Simulation summary

| formula | symmetry | functional | result |
|---|---|---|---|
| CsRbAu2S4 | #83 | r²SCAN | Voigt–Reuss–Hill shear modulus 13.59 GPa; E_Hill 34.93 GPa; mixing enthalpy with respect to P4/mbm RbAuS2 and P4/mbm CsAuS2 1.642 meV per atom; Poisson's ratio (Hill) 0.285; speed of sound (longitudinal, polycrystalline) 2.881 km s⁻¹; transverse wave speed c_T in a polycrystalline solid 1.578 km s⁻¹ |
| Ru2Cu3Al5 | #12 | MACE-MPA-0 (machine-learned potential) | Voigt–Reuss–Hill shear modulus 66.45 GPa; E_Hill 169.8 GPa; highest Γ-point phonon frequency of the simulation cell 338.4 cm-1; Poisson's ratio (Hill) 0.278; speed of sound (longitudinal, polycrystalline) 5.950 km s⁻¹; transverse wave speed c_T in a polycrystalline solid 3.302 km s⁻¹ |
| In2Ga2PSb3 | #166 | PET-OMAD-S (machine-learned potential) | Voigt–Reuss–Hill shear modulus 18.84 GPa; E_Hill 50.97 GPa; elastic modulus C11 86.87 GPa; elastic modulus C12 34.55 GPa; elastic modulus C13 51.52 GPa; elastic modulus C33 70.49 GPa |
| VGeSb | #129 | PET-OMat-S (machine-learned potential) | Voigt–Reuss–Hill shear modulus 88.25 GPa; E_Hill 215.2 GPa; elastic modulus C11 225.4 GPa; elastic modulus C12 109.6 GPa; elastic modulus C13 58.37 GPa; elastic modulus C33 248.1 GPa |